Computed values

Cu₂Al₅ [R3̄m], -1.6% equibiaxial strain in (0001) | SevenNet-l3i5 (machine-learned potential) | E(ε) − E(0): 3.341 meV atom⁻¹ | average in-plane stress (tensile positive): -2.430 GPa
Ag6SeO6 [R-3], +2% biaxial strain in the (11-20) plane | r²SCAN | E(ε) − E(0): 2.047 meV atom⁻¹ | average in-plane stress (tensile positive): 1.288 GPa